Calculated properties

According to LAK on r²SCAN geometries, a Ga atom (neighbours O at 1.82, 1.86 and 1.93 Å; nearest metal Ga at 3.13 Å; 1.81 Å from the defect) with the most spin in its sphere at an O vacancy (charge +1; the missing O was bonded to 3 Ga; nearest metals Ga at 1.8 Å, Ga at 2.0 Å, Ga at 2.3 Å, Ga at 3.2 Å and Ga at 3.7 Å) in amorphous ternary oxide containing gallium and zinc in a mole ratio of 5 to 1 (remark: a learned potential made the glass; this form is never the stable one in HSE06) has a l = 0 component of the spin population in the atom's PAW augmentation sphere of 0.123 electrons, a p-projected spin density integrated over the atomic PAW sphere of 0.110 electrons and a n$_{d}$↑ − n$_{d}$↓ in the atom's PAW sphere of 0.004 electrons. At the HSE06 on r²SCAN geometries level, an O atom (neighbours Zn at 1.99 Å (which has 4 O), Zn at 2.00 Å (4 O), In at 2.06 Å (5 O), In at 2.12 Å (5 O); 2.47 Å from the defect) at an O vacancy holding two H (charge +1; as two H on metals; the missing O was bonded to 3 In and 1 Zn; nearest metals In at 2.2 Å, In at 2.2 Å, In at 2.5 Å, Zn at 2.6 Å and In at 3.3 Å) in amorphous ternary oxide containing indium and zinc in a mole ratio of 2 to 1 (remark: a learned potential made the glass; the structure isn't a minimum in HSE06; this form is never the stable one in HSE06) shows a l = 0 component of the spin population in the atom's PAW augmentation sphere of 0.004 electrons and a p-projected spin density integrated over the atomic PAW sphere of 0.098 electrons. According to LAK on r²SCAN geometries, a Zn atom (neighbours O at 1.89, 1.90 and 1.97 Å; nearest metal Ga at 2.89 Å; 2.1 Å from the defect) at an O vacancy (charge +1; the missing O was bonded to 1 In, 1 Ga and 1 Zn; nearest metals Ga at 1.9 Å, Zn at 2.1 Å, Zn at 2.6 Å, In at 3.0 Å and Ga at 3.7 Å) in amorphous In-Ga-Zn oxide (In:Ga:Zn = 2:1:2) (remark: a learned potential made the glass; this form is never the stable one in HSE06) has a l = 0 component of the spin population in the atom's PAW augmentation sphere of 0.023 electrons, a p-projected spin density integrated over the atomic PAW sphere of 0.041 electrons and a n$_{d}$↑ − n$_{d}$↓ in the atom's PAW sphere of 0.016 electrons. According to r2SCAN meta-GGA, an H atom (neighbours Zn at 1.67 Å (which has 3 O), In at 1.81 Å (4 O); nearest O at 2.27 and 2.60 Å) at an O vacancy holding two H (charge +1; as two H on metals; the missing O was bonded to 1 In and 3 Zn; nearest metals Zn at 1.8 Å, Zn at 2.1 Å, In at 2.1 Å, Zn at 2.6 Å and Zn at 3.5 Å) in amorphous In-Ga-Zn-O (In:Ga:Zn = 1:1:2) (remark: a learned potential made the glass; this form is never the stable one in HSE06) has a l = 0 component of the spin population in the atom's PAW augmentation sphere of 0.080 electrons.